At the rVV10 level, perovskite KNiF3 (Pm-3m) shows a spin moment of Ni of 1.56 μB. In the lab, it shows an ordered moment of 2.2 μB (perovskite, for Ni).
According to MS2, L21 GaVNi2 has a spin moment of Ni of 0.00 μB and a spin moment of V of 0.00 μB.